Relaxed structures from a DFT study of Fe on In's site near the interface of amorphous HfO2 on amorphous In3GaZn2O8

They can include metastable forms and reference structures, such as a clean host or a free molecule. Learned potentials proposed many of the starting structures, and made any amorphous part.

A periodic cell (FeGa10Hf40In29O160Zn20, charge -4, net moment 1 μB), relaxed in r2SCAN:
260
Lattice="11 0 0 0 11 0 0 0 26.6804" pbc="T T T"
O 4.306 5.693 0.3
In 1.737 9.227 0.276
O 5.01 0.012 0.489
O 3.506 8.24 0.696
Ga 0.773 4.045 0.758
O 10.401 5.301 0.808
Fe 9.731 1.743 0.979
Zn 4.935 1.882 1.085
O 0.5 7.641 1.052
O 6.97 5.303 1.409
Zn 6.92 7.398 1.421
O 7.396 9.635 1.432
O 8.879 7.331 1.538
In 9.593 9.409 1.793
O 0.512 2.631 1.932
O 0.705 10.12 1.887
Zn 7.266 0.511 2.044
O 1.905 5.026 1.998
In 4.868 9.519 1.974
In 3.67 6.479 2.1
In 1.736 0.942 2.164
In 8.861 5.226 2.316
O 9.253 0.439 2.41
O 3.471 2.158 2.403
O 6.331 2.263 2.484
Zn 5.915 4.126 2.491
Ga 0.77 6.459 2.455
O 5.396 7.601 2.73
O 9.079 3.2 2.825
O 3.128 10.395 2.962
O 2.159 7.334 3.318
Zn 2.969 3.782 3.37
O 4.55 5.007 3.48
O 5.836 10.732 3.481
O 10.514 5.864 3.639
Zn 4.307 0.891 3.757
In 1.566 9.235 3.809
Zn 7.697 2.376 3.929
O 10.283 9.048 3.872
In 10.9 3.409 3.969
O 0.717 1.238 4.187
O 7.875 5.636 4.219
In 9.962 0.101 4.501
In 5.757 6.587 4.676
In 9.229 7.378 4.679
O 1.794 3.734 4.931
O 7.26 8.087 4.937
O 8.028 0.693 4.95
In 6.655 9.969 5.295
O 3.566 1.422 5.407
O 7.034 3.083 5.649
O 9.772 3.707 5.694
Ga 8.065 4.652 5.833
O 3.899 6.898 5.787
O 1.895 9.145 5.874
In 1.576 1.533 6.147
In 2.605 5.241 6.22
O 6.298 5.458 6.356
O 4.75 9.751 6.353
O 10.754 0.167 6.516
O 9.899 8.025 6.556
Ga 3.436 8.444 6.633
Ga 4.252 0.474 6.824
Zn 5.469 3.584 6.826
In 7.65 1.454 6.945
Zn 0.314 9.28 6.966
O 7.468 10.383 7.212
O 5.576 1.583 7.421
O 8.768 5.404 7.439
O 3.777 4.142 7.514
O 0.996 5.6 7.465
In 10.53 4.071 7.69
O 2.723 0.479 7.824
Ga 9.119 7.15 7.924
O 0.843 2.391 7.965
O 9.058 2.368 8.121
Zn 6.477 6.042 8.146
O 3.004 8.139 8.462
In 10.371 0.652 8.551
O 6.36 4.065 8.792
O 7.525 7.622 8.761
O 0.55 9.79 8.89
Zn 1.373 6.712 8.995
In 7.044 9.743 9.111
O 10.36 7.064 9.289
Zn 5.405 1.335 9.403
Zn 2.132 2.118 9.38
In 2.657 10.04 9.407
In 4.356 4.474 9.526
O 4.895 10.416 9.632
O 7.265 1.171 9.746
O 9.096 10.055 9.741
In 8.011 3.356 9.789
O 10.026 4.296 9.826
O 5.338 6.416 9.753
O 4.012 2.48 9.94
O 2.682 5.654 10.179
Ga 10.532 8.817 10.278
O 10.446 1.257 10.524
In 3.723 7.439 10.564
O 2.308 0.566 10.746
Ga 9.777 5.956 10.809
O 1.274 7.878 10.75
In 6.976 7.107 11.038
O 1.652 3.049 11.206
O 7.983 5.295 11.197
O 6.6 9.146 11.165
In 8.561 0.572 11.262
O 9.146 7.7 11.366
In 10.613 3.086 11.622
Ga 5.087 10.152 11.594
O 3.46 9.172 11.66
Zn 0.763 0.403 11.843
O 8.501 2.713 11.803
In 3.559 1.976 11.975
In 2.054 4.9 12.072
O 10.85 9.703 12.079
O 4.03 4.097 12.157
O 10.87 5.286 12.199
O 5.416 0.91 12.28
O 5.278 6.83 12.492
In 1.42 8.373 12.79
Zn 8.093 4.27 12.923
In 9.155 8.816 13.145
O 8.078 10.728 13.067
O 10.814 1.515 13.163
Ga 5 5.174 13.236
O 2.249 6.492 13.489
O 2.601 1.012 13.599
O 5.195 9.865 13.705
O 6.416 4.158 13.788
O 10.722 7.586 13.95
O 1.216 3.918 13.964
Zn 5.828 8.035 13.955
O 7.692 7.695 14.054
Hf 6.362 0.424 14.211
O 9.261 4.67 14.418
Hf 0.097 5.671 14.395
Zn 3.371 10.382 14.354
Zn 9.768 0.701 14.661
Hf 1.168 2.06 14.688
O 2.258 8.783 14.76
O 4.345 5.323 15.007
O 5.221 1.954 15.091
O 8.076 0.439 15.419
Hf 3.125 6.963 15.403
O 0.466 10.943 15.4
Zn 8.329 6.713 15.524
O 10.406 2.411 15.679
Hf 5.835 3.917 15.748
O 4.894 7.979 15.682
O 1.54 5.833 15.98
O 2.462 2.403 16.229
O 5.847 10.78 16.193
O 10.048 5.994 16.281
O 3.112 10.762 16.317
O 7.509 2.827 16.371
Hf 9.282 3.903 16.4
O 6.979 5.464 16.367
Hf 1.369 9.748 16.654
Hf 4.354 1.239 16.845
O 7.655 7.946 17.036
Hf 5.821 8.938 17.189
Hf 7.796 0.934 17.327
O 4.682 3.417 17.337
O 2.531 7.827 17.348
O 10.821 8.31 17.39
O 0.126 4.09 17.61
Hf 0.648 6.437 17.718
O 9.489 10.688 17.659
Hf 2.01 3.32 17.917
O 8.635 4.646 18.201
O 5.951 1.287 18.323
O 9.226 2.059 18.294
Hf 7.101 6.025 18.332
Hf 9.044 8.814 18.323
O 5.325 7.393 18.427
O 4.505 9.891 18.529
O 7.234 10.031 18.517
O 1.296 10.668 18.479
O 3.365 1.894 18.678
O 2.193 5.162 18.755
O 0.893 2.123 19.124
Hf 10.488 0.55 19.244
O 5.98 4.835 19.325
Hf 3.592 8.136 19.342
Hf 5.253 3.015 19.45
Hf 10.043 3.654 19.44
O 10.675 5.842 19.517
O 8.373 7.182 19.48
O 1.461 7.688 19.734
O 10.007 9.486 19.992
Hf 5.906 10.694 20.036
Hf 2.506 0.665 20.085
O 6.827 2.462 20.524
O 4.523 1.029 20.72
O 9.834 1.919 20.729
O 8.689 4.472 20.706
Hf 1.525 5.751 20.663
O 3.624 6.586 20.651
O 2.727 9.682 20.704
O 5.112 9.044 20.925
O 0.651 0.157 21.007
O 0.475 3.979 21.046
O 4.263 3.688 21.117
Hf 9.299 6.3 21.152
Hf 0.704 9.057 21.185
O 7.363 10.651 21.358
O 2.296 1.915 21.707
O 0.101 6.946 21.887
Hf 7.523 3.458 22.049
Hf 0.314 2.119 22.122
O 8.041 7.566 22.075
Hf 4.403 5.488 22.211
O 6.41 5.164 22.381
O 2.268 5.617 22.534
Hf 3.908 9.111 22.586
Hf 8.22 9.493 22.635
Hf 4.153 2.14 22.654
O 1.964 8.539 22.794
O 10.231 9.361 22.757
O 4.147 0.022 23.089
O 8.856 5.285 23.061
O 6.19 2.32 23.243
O 4.797 7.335 23.246
O 8.932 2.55 23.299
O 4.04 4.044 23.605
O 0.595 0.648 23.712
O 0.447 3.231 23.82
Hf 7.272 6.543 23.81
Hf 1.343 6.849 23.835
O 7.274 8.609 24.213
O 8.616 10.865 24.214
O 3.225 1.85 24.554
Hf 9.731 4.152 24.603
Hf 7.532 1.644 24.713
Hf 10.509 10.197 24.692
O 3.772 9.163 24.816
O 6.119 0.133 24.875
O 10.937 5.866 24.876
O 5.761 5.769 24.988
O 2.802 6.27 25.025
Hf 4.105 0.099 25.249
O 0.601 8.46 25.212
Hf 1.138 1.822 25.316
O 7.966 3.508 25.421
O 8.427 6.232 25.448
Hf 3.802 4.266 25.579
Hf 4.493 7.348 25.593
Hf 7.297 9.851 26.035
O 10.816 0.47 26.171
O 10.553 2.995 26.184
O 9.287 9.09 26.169
O 5.245 3.11 26.323
O 2.111 3.49 26.28
Zn 6.701 4.624 26.323
O 2.351 0.262 26.417
Hf 10.043 7.075 26.357
O 6.072 8.234 26.497
O 7.918 0.873 26.602

A periodic cell (FeGa10Hf40In29O160Zn20, charge -3), relaxed in r2SCAN:
260
Lattice="11 0 0 0 11 0 0 0 26.6804" pbc="T T T"
O 4.29 5.704 0.32
In 1.764 9.193 0.269
O 4.959 0.043 0.523
O 3.535 8.247 0.731
Ga 0.719 4.012 0.761
O 10.396 5.315 0.839
Fe 9.813 1.734 0.929
O 0.55 7.596 1.037
Zn 4.935 1.905 1.112
O 6.963 5.324 1.416
Zn 6.93 7.402 1.427
O 7.375 9.684 1.443
O 8.891 7.36 1.572
O 0.455 2.467 1.785
In 9.59 9.44 1.791
O 0.723 10.062 1.895
Zn 7.344 0.607 1.957
O 1.85 4.933 2.039
In 4.922 9.535 1.991
In 1.771 0.883 2.105
In 3.664 6.482 2.113
In 8.852 5.201 2.308
O 9.309 0.453 2.387
O 3.461 2.142 2.423
Ga 0.749 6.408 2.442
O 6.344 2.289 2.486
Zn 5.92 4.142 2.506
O 9.119 3.149 2.729
O 5.401 7.593 2.751
O 3.132 10.369 2.975
O 2.139 7.263 3.339
Zn 2.973 3.763 3.367
O 4.539 5.005 3.487
O 5.836 10.749 3.506
O 10.484 5.87 3.65
Zn 4.294 0.872 3.78
In 1.574 9.183 3.787
Zn 7.734 2.36 3.907
In 10.916 3.38 3.935
O 10.276 9.067 3.883
O 0.74 1.277 4.174
O 7.852 5.613 4.198
In 9.988 0.13 4.465
In 5.762 6.584 4.673
In 9.231 7.371 4.664
O 8.057 0.68 4.938
O 1.799 3.786 4.915
O 7.271 8.081 4.926
In 6.662 9.968 5.287
O 3.557 1.426 5.425
O 7.028 3.072 5.621
O 9.771 3.676 5.655
Ga 8.063 4.635 5.813
O 3.878 6.883 5.769
O 1.885 9.134 5.852
In 1.574 1.483 6.157
In 2.595 5.248 6.224
O 6.294 5.455 6.348
O 4.753 9.728 6.355
O 10.759 0.154 6.491
O 9.888 8.011 6.545
Ga 3.425 8.436 6.626
Ga 4.26 0.456 6.826
Zn 5.471 3.572 6.821
In 7.649 1.447 6.92
Zn 0.304 9.262 6.95
O 7.468 10.377 7.207
O 5.578 1.578 7.421
O 8.773 5.385 7.415
O 3.784 4.163 7.501
O 0.985 5.595 7.452
In 10.523 4.05 7.669
O 2.726 0.457 7.826
Ga 9.117 7.13 7.915
O 0.845 2.378 7.951
O 9.055 2.35 8.109
Zn 6.469 6.034 8.141
In 10.357 0.636 8.541
O 2.998 8.12 8.46
O 6.352 4.064 8.791
O 7.524 7.606 8.759
O 0.538 9.783 8.875
Zn 1.369 6.707 8.986
In 7.04 9.736 9.107
O 10.36 7.054 9.283
Zn 5.403 1.325 9.402
Zn 2.121 2.098 9.381
In 2.648 10.024 9.407
In 4.348 4.466 9.525
O 4.894 10.405 9.633
O 9.088 10.048 9.745
O 7.261 1.161 9.756
In 8.007 3.342 9.78
O 10.019 4.283 9.814
O 5.327 6.412 9.751
O 4.003 2.471 9.931
O 2.674 5.65 10.181
Ga 10.525 8.811 10.269
O 10.444 1.25 10.516
In 3.715 7.43 10.561
O 1.28 7.894 10.743
O 2.304 0.548 10.75
Ga 9.772 5.943 10.799
In 6.973 7.096 11.025
O 1.649 3.037 11.201
O 7.978 5.288 11.195
O 6.596 9.13 11.161
In 8.563 0.569 11.265
O 9.141 7.691 11.355
In 10.609 3.079 11.618
Ga 5.09 10.145 11.597
O 3.47 9.154 11.653
Zn 0.756 0.404 11.845
O 8.498 2.707 11.8
In 3.558 1.97 11.969
O 4.032 4.097 12.142
In 2.049 4.886 12.075
O 10.843 9.699 12.077
O 10.867 5.28 12.188
O 5.413 0.905 12.275
O 5.287 6.827 12.489
In 1.409 8.363 12.787
Zn 8.09 4.262 12.924
In 9.148 8.808 13.127
O 8.085 10.71 13.065
O 10.809 1.513 13.164
Ga 4.995 5.172 13.233
O 2.25 6.492 13.47
O 2.602 1.011 13.595
O 5.194 9.865 13.698
O 6.412 4.161 13.787
O 10.709 7.585 13.938
O 1.215 3.917 13.957
Zn 5.822 8.033 13.959
O 7.692 7.72 14.069
Hf 6.359 0.426 14.221
O 9.262 4.662 14.414
Hf 0.088 5.669 14.391
Zn 3.375 10.388 14.366
Zn 9.77 0.716 14.681
Hf 1.171 2.059 14.693
O 2.258 8.79 14.73
O 4.339 5.332 14.998
O 5.219 1.957 15.091
O 8.073 0.445 15.42
Hf 3.117 6.976 15.397
O 0.463 10.941 15.399
Zn 8.323 6.733 15.542
O 10.413 2.421 15.685
O 4.889 7.987 15.684
Hf 5.832 3.927 15.752
O 1.531 5.845 15.969
O 2.458 2.409 16.235
O 5.839 10.785 16.19
O 10.041 6.001 16.273
O 3.105 10.767 16.32
O 7.507 2.836 16.37
Hf 9.28 3.911 16.406
O 6.971 5.476 16.369
Hf 1.364 9.758 16.677
Hf 4.348 1.248 16.853
O 7.65 7.959 17.048
Hf 5.813 8.947 17.198
Hf 7.794 0.947 17.335
O 4.68 3.422 17.337
O 2.509 7.847 17.334
O 10.806 8.319 17.402
O 0.12 4.106 17.615
Hf 0.642 6.448 17.715
O 9.483 10.703 17.676
Hf 2.003 3.333 17.923
O 8.63 4.664 18.203
O 5.948 1.298 18.329
O 9.221 2.077 18.299
Hf 7.093 6.036 18.34
Hf 9.036 8.828 18.344
O 5.313 7.405 18.434
O 4.5 9.908 18.534
O 7.226 10.044 18.525
O 1.286 10.684 18.492
O 3.361 1.908 18.687
O 2.185 5.177 18.758
O 0.889 2.142 19.137
Hf 10.48 0.57 19.261
O 5.972 4.845 19.329
Hf 10.036 3.675 19.449
Hf 3.593 8.158 19.367
Hf 5.246 3.026 19.461
O 10.672 5.865 19.523
O 8.357 7.197 19.493
O 1.468 7.713 19.75
O 9.999 9.499 20.015
Hf 5.9 10.71 20.046
Hf 2.498 0.691 20.106
O 6.822 2.473 20.534
O 4.515 1.042 20.736
O 9.827 1.944 20.738
O 8.68 4.494 20.714
Hf 1.523 5.774 20.668
O 3.622 6.595 20.659
O 2.718 9.711 20.727
O 5.093 9.056 20.928
O 0.639 0.182 21.029
O 4.265 3.7 21.136
O 0.468 3.999 21.059
Hf 9.293 6.324 21.16
Hf 0.7 9.079 21.207
O 7.352 10.658 21.374
O 2.29 1.93 21.735
O 0.098 6.974 21.896
Hf 0.305 2.149 22.138
Hf 7.516 3.471 22.057
O 8.042 7.596 22.092
Hf 4.4 5.505 22.222
O 6.407 5.183 22.398
O 2.263 5.638 22.544
Hf 3.907 9.136 22.607
Hf 4.153 2.157 22.677
Hf 8.226 9.517 22.655
O 1.966 8.563 22.816
O 10.235 9.394 22.803
O 4.168 0.042 23.124
O 8.853 5.32 23.061
O 6.193 2.331 23.26
O 8.939 2.568 23.303
O 4.792 7.361 23.26
O 4.038 4.063 23.62
O 0.583 0.675 23.763
O 0.447 3.26 23.836
Hf 7.271 6.564 23.821
Hf 1.341 6.87 23.842
O 7.269 8.636 24.232
O 8.607 10.882 24.252
O 3.215 1.874 24.586
Hf 9.72 4.189 24.598
Hf 7.546 1.684 24.74
Hf 10.505 10.238 24.735
O 6.123 0.183 24.947
O 10.938 5.891 24.893
O 3.762 9.188 24.853
O 5.757 5.802 25.007
O 2.802 6.298 25.04
O 0.594 8.49 25.229
Hf 4.093 0.13 25.281
Hf 1.103 1.865 25.35
O 7.931 3.569 25.382
O 8.432 6.266 25.458
Hf 3.78 4.282 25.59
Hf 4.494 7.367 25.61
Hf 7.302 9.867 26.042
O 10.735 0.542 26.246
O 10.487 3.025 26.173
O 9.292 9.113 26.205
O 2.08 3.525 26.279
Zn 6.675 4.639 26.334
O 2.304 0.267 26.438
O 5.224 3.139 26.353
Hf 10.049 7.094 26.372
O 6.083 8.256 26.518
O 7.979 0.948 26.645

A periodic cell (FeGa10Hf40In29O160Zn20, charge +3), relaxed in r2SCAN:
260
Lattice="11 0 0 0 11 0 0 0 26.6804" pbc="T T T"
O 8.268 1.499 0.121
In 1.739 9.09 0.225
O 4.193 5.634 0.354
O 4.356 0.115 0.616
Fe 9.809 1.542 0.74
O 3.517 8.213 0.725
Ga 0.606 3.865 0.792
O 10.414 5.303 0.881
O 0.394 7.668 1.114
Zn 4.872 1.895 1.161
O 7.407 9.928 1.271
O 6.959 5.252 1.414
Zn 6.867 7.286 1.421
O 0.341 2.157 1.543
O 8.795 7.366 1.591
In 9.666 9.351 1.721
In 4.837 9.543 1.938
O 0.827 10.092 1.869
In 3.74 6.496 2.13
O 9.409 0.438 2.191
Zn 7.313 0.541 2.276
In 1.783 0.888 2.391
O 1.434 4.55 2.389
In 8.815 5.264 2.375
Ga 0.666 6.31 2.365
O 6.39 2.265 2.52
Zn 5.859 4.091 2.453
O 3.45 2.146 2.559
O 5.413 7.63 2.763
O 9.256 3.281 2.904
O 3.135 10.317 3.139
O 2.106 7.119 3.22
O 4.545 4.996 3.481
O 5.842 10.711 3.458
Zn 3.015 3.744 3.565
O 10.437 6.016 3.702
In 1.554 9.041 3.712
O 10.258 9.169 3.841
Zn 4.314 0.811 3.88
Zn 7.801 2.546 3.961
In 0.005 3.718 4.083
O 0.693 1.486 4.183
O 7.835 5.664 4.266
In 10.034 0.219 4.474
In 5.785 6.602 4.702
In 9.207 7.47 4.691
O 8.07 0.719 4.793
O 7.255 8.143 4.885
O 1.871 3.822 5.13
In 6.644 10.004 5.303
O 3.559 1.458 5.465
O 7.089 3.127 5.687
O 9.808 3.804 5.745
O 3.867 6.944 5.673
O 1.822 9.112 5.741
Ga 8.077 4.72 5.909
In 1.596 1.567 6.196
O 4.73 9.795 6.289
In 2.667 5.346 6.369
O 6.284 5.511 6.407
O 10.801 0.215 6.452
Ga 3.39 8.505 6.541
O 9.874 8.075 6.551
Ga 4.25 0.49 6.901
In 7.681 1.476 6.929
Zn 5.516 3.609 6.924
Zn 0.338 9.295 6.956
O 7.509 10.421 7.152
O 5.604 1.609 7.406
O 8.776 5.439 7.498
O 1.021 5.677 7.523
O 3.84 4.231 7.59
In 10.576 4.123 7.735
O 2.707 0.435 7.857
Ga 9.137 7.188 7.946
O 0.87 2.42 7.976
O 9.103 2.373 8.096
Zn 6.42 6.101 8.215
O 2.914 8.149 8.291
In 10.412 0.679 8.544
O 7.523 7.667 8.75
O 6.356 4.107 8.824
O 0.537 9.835 8.837
Zn 1.47 6.83 9.033
In 7.057 9.789 9.085
O 10.404 7.104 9.288
Zn 5.446 1.371 9.421
Zn 2.173 2.022 9.364
In 2.685 9.888 9.473
In 4.356 4.509 9.637
O 4.97 10.437 9.564
O 7.308 1.187 9.695
O 9.103 10.099 9.705
In 8.036 3.397 9.759
O 10.052 4.314 9.817
O 5.312 6.466 9.846
O 4.022 2.483 9.914
Ga 10.532 8.881 10.248
O 2.663 5.713 10.251
O 10.498 1.255 10.53
O 2.336 0.516 10.712
O 1.325 8.061 10.693
Ga 9.806 5.985 10.794
In 7.036 7.155 11.017
In 3.797 7.258 11.099
In 8.585 0.6 11.244
O 1.678 3.002 11.22
O 8.017 5.331 11.175
O 6.672 9.19 11.164
O 9.183 7.742 11.343
In 10.623 3.103 11.594
O 3.542 9.215 11.577
Ga 5.152 10.184 11.551
O 8.515 2.733 11.747
Zn 0.837 0.463 11.879
In 3.598 1.974 11.953
O 4.083 4.135 12.076
In 2.05 4.843 12.125
O 10.867 9.758 12.083
O 5.449 0.932 12.237
O 10.888 5.297 12.177
O 5.419 6.823 12.546
In 1.365 8.374 12.786
Zn 8.042 4.257 12.88
O 10.783 1.526 13.144
In 9.174 8.844 13.128
O 8.145 10.767 13.062
O 2.615 6.638 13.191
Ga 5.015 5.159 13.258
O 2.54 0.974 13.505
O 5.206 9.891 13.671
O 6.396 4.098 13.782
O 10.73 7.539 13.88
O 1.206 3.933 13.951
Zn 5.888 8.094 13.998
O 7.742 7.751 14.072
Hf 6.363 0.44 14.228
Zn 3.375 10.381 14.331
O 9.194 4.615 14.39
Hf 10.971 5.616 14.377
Zn 9.731 0.701 14.625
Hf 1.164 2.033 14.69
O 2.236 8.789 14.694
O 4.323 5.311 14.991
O 5.165 1.925 15.069
Hf 3.151 7.005 15.348
O 8.073 0.376 15.426
O 0.46 10.966 15.373
O 10.365 2.417 15.599
Zn 8.278 6.734 15.558
Hf 5.797 3.889 15.748
O 4.904 7.996 15.674
O 1.489 5.931 15.819
O 2.439 2.368 16.21
O 5.842 10.768 16.184
O 7.456 2.774 16.349
O 9.989 5.964 16.253
O 3.098 10.726 16.285
Hf 9.201 3.879 16.398
O 6.971 5.42 16.362
Hf 1.343 9.742 16.648
Hf 4.335 1.195 16.841
O 7.634 7.93 17.058
Hf 5.816 8.94 17.215
Hf 7.783 0.899 17.328
O 4.639 3.395 17.335
O 2.517 7.827 17.302
O 10.804 8.287 17.371
O 0.128 4.072 17.538
Hf 0.642 6.418 17.631
O 9.482 10.654 17.675
Hf 2.011 3.295 17.903
O 9.249 2.059 18.21
O 8.614 4.628 18.197
O 5.926 1.258 18.308
Hf 7.053 6.002 18.337
Hf 9.041 8.781 18.34
O 5.298 7.365 18.415
O 7.23 10.021 18.542
O 1.289 10.65 18.477
O 4.498 9.887 18.552
O 3.347 1.857 18.674
O 2.174 5.159 18.697
O 0.878 2.124 19.131
Hf 10.482 0.533 19.224
Hf 3.582 8.126 19.321
Hf 5.217 2.97 19.413
Hf 10.05 3.647 19.383
O 5.982 4.78 19.363
O 10.675 5.843 19.469
O 8.332 7.148 19.481
O 1.47 7.693 19.73
O 10 9.429 20.032
Hf 2.493 0.637 20.09
Hf 5.924 10.71 20.061
O 6.796 2.337 20.481
Hf 1.525 5.742 20.606
O 3.615 6.56 20.627
O 4.489 1 20.744
O 9.781 1.915 20.673
O 8.693 4.454 20.685
O 2.728 9.668 20.74
O 5.136 9.048 20.95
O 0.622 0.148 21.007
O 0.448 3.978 21.026
O 4.25 3.623 21.115
Hf 9.31 6.291 21.092
Hf 0.728 9.029 21.177
O 7.373 10.648 21.425
O 2.268 1.865 21.761
Hf 7.517 3.391 21.924
O 0.111 6.938 21.875
Hf 0.257 2.123 22.053
O 8.06 7.552 22.078
Hf 4.385 5.434 22.156
O 6.402 5.074 22.379
O 2.271 5.552 22.497
Hf 4.113 2.12 22.634
Hf 3.954 9.073 22.593
Hf 8.231 9.457 22.639
O 1.99 8.508 22.838
O 10.246 9.339 22.847
O 8.861 5.287 23.026
O 4.225 0.016 23.164
O 6.203 2.219 23.227
O 8.928 2.507 23.222
O 4.823 7.248 23.224
O 4.061 4.003 23.616
O 0.372 0.717 23.698
Hf 7.222 6.473 23.731
O 0.449 3.242 23.802
Hf 1.337 6.775 23.771
O 7.157 8.566 24.163
O 8.596 10.804 24.37
Hf 9.698 4.157 24.483
Hf 7.525 1.68 24.605
O 3.177 1.883 24.652
Hf 10.623 10.121 24.671
O 3.932 9.105 24.811
O 10.944 5.78 24.888
O 5.762 5.753 25.048
O 2.804 6.231 25.014
Hf 4.012 0.069 25.249
Hf 1.104 1.853 25.224
O 0.557 8.309 25.211
O 6.173 0.239 25.331
O 7.894 3.543 25.279
O 8.406 6.266 25.412
Hf 3.725 4.207 25.579
Hf 4.484 7.274 25.567
O 1.938 10.848 25.731
Hf 7.322 9.655 25.908
O 10.413 2.906 26.126
O 9.337 9.048 26.18
O 10.657 0.492 26.313
O 1.999 3.499 26.323
Zn 6.667 4.566 26.321
Hf 10.039 7.007 26.29
O 5.188 3.14 26.438
O 6.057 8.213 26.589
